When (CH3)2Si[N(CH3)2]2 adsorbed on clean Pd(111) (0.95 intact molecules per nm²) is calculated with rev-vdW-DF2, the shortest adsorbate–surface N–Pd distance is 2.31 Å.